Calculated properties

compound; symmetry; theory; result
orthorhombic CsCoCl3·2H2O; #54; r2SCAN+U; "field gradient Vzz (Cs) -5.52 ×10²¹ V/m²; field gradient's asymmetry (Cs) 0.29; quadrupole coupling size (Cs) 0.458 MHz; highest NQR line (Cs) 0.097 MHz; field gradient Vzz (Co) 8.44 ×10²¹ V/m²; field gradient's asymmetry (Co) 0.86"
monoclinic Rb2NaIn3Br6; #12; r2SCAN+rVV10; "nearest neighbours (Na–Br) 2.96 Å; nearest neighbours (In–Br) 3.17 Å; nearest neighbours (Rb–Br) 3.35 Å"